{"compound": "Hg5Se4Te", "space_group": "I-4m2", "method": "r²SCAN", "volume per atom [Å³/atom]": 30.8}
{"compound": "gamma-cuprous bromide", "method": "WC", "remark": "doubtful: it includes the strain energy of another functional's geometry", "ΔE relative to Pa-3 [meV atom⁻¹]": -30.44}
{"compound": "PZT 50/50", "space_group": "Pmm2", "method": "PBE", "remark": "doubtful: it includes the strain energy of another functional's geometry", "ΔEf [eV per atom]": -2.36}
{"compound": "Al1 Au2 Ga1 Se2 Te2", "system": "isolated sheet", "method": "HSE06+D3(BJ)", "remark": "doubtful", "EA [eV]": 5.23}